{"formula": "the aqueous half-reaction [WOCl2(OH)2(H2O)]⁻ + e⁻ ⇌ [WCl2(OH)4]²⁻", "xc": "ωB97M-V/C-PCM//B3LYP-D4 with no outer waters and a literature proton hydration energy", "remark": "the same calculation in ωB97M-V/SMD missed its lab check", "standard reduction potential vs SHE [V]": -1.22}